{"compound": "Tl4TeO5", "space_group": "P-1, No. 2", "method": "r2SCAN", "calculated minimum direct band gap with spin-orbit coupling [eV]": 1.47}
{"compound": "ZrN2I4", "space_group": "P-1, No. 2", "method": "r2SCAN+rVV10", "calculated minimum direct band gap with spin-orbit coupling [eV]": 0.46}
{"compound": "KTl4F5", "space_group": "I4/m, No. 87", "method": "r2SCAN", "calculated minimum direct band gap with spin-orbit coupling [eV]": 3.38}
{"compound": "C4H10I3NOPb", "space_group": "P2_12_12_1, No. 19", "method": "r2SCAN+rVV10", "calculated minimum direct band gap with spin-orbit coupling [eV]": 2.78}
{"compound": "K2Sc2HfS6", "space_group": "C2/m, No. 12", "method": "r2SCAN", "calculated minimum direct band gap with spin-orbit coupling [eV]": 2.56}
{"compound": "orthorhombic CsPbCl3", "space_group": "Pnma, No. 62", "method": "r2SCAN+rVV10", "calculated minimum direct band gap with spin-orbit coupling [eV]": 1.59}
{"compound": "Li2ThCl8", "space_group": "C2/m, No. 12", "method": "r2SCAN+rVV10", "calculated minimum direct band gap with spin-orbit coupling [eV]": 2.99}
{"compound": "ordered AlSb0.5P0.5", "space_group": "I-42d, No. 122", "method": "r2SCAN+rVV10", "calculated minimum direct band gap with spin-orbit coupling [eV]": 1.37}
{"compound": "In3SnBr5", "space_group": "P2_12_12_1, No. 19", "method": "r2SCAN+rVV10", "calculated minimum direct band gap with spin-orbit coupling [eV]": 2.28}
{"compound": "Ag3Sc3HfTe8", "space_group": "R-3m", "method": "r2SCAN+rVV10", "calculated minimum direct band gap with spin-orbit coupling [eV]": 0.26}
{"compound": "Li2Zr2CoIrSn2", "space_group": "P-4m2, No. 115", "method": "r2SCAN", "calculated minimum direct band gap with spin-orbit coupling [eV]": 1.51}
{"compound": "TlPb2LaBr8", "space_group": "P2/m, No. 10", "method": "r2SCAN+rVV10", "calculated minimum direct band gap with spin-orbit coupling [eV]": 2.77}